- AgPb<sub>3</sub> (#221): GGA-PBE (remark: doubtful) mean Fermi velocity 5.433 10⁵ m/s
- Na<sub>6</sub>CrP<sub>4</sub> (#186): GGA-PBE lattice constant a 9.025 Å, lattice constant c 7.088 Å
- TaNb<sub>3</sub>C<sub>4</sub> (#25): MACE-MPA-0 (machine-learned potential) (remark: without LO-TO splitting) highest zone-center phonon frequency 552 cm⁻¹
- BaLaGaO<sub>4</sub> (#107), [001] axis strained by +3%, remaining dimensions unchanged: GGA-PBE energy relative to the unstrained cell 0.484 meV/atom